Simulation summary

- Hf6NiGa2 (P-62m, #189), Zr-for-Hf substitution (14-fold site), Zr doping level: 16.7%: vdW-DF3-opt1 DOS within ~0.4 eV of EF 0.964 states/eV per atom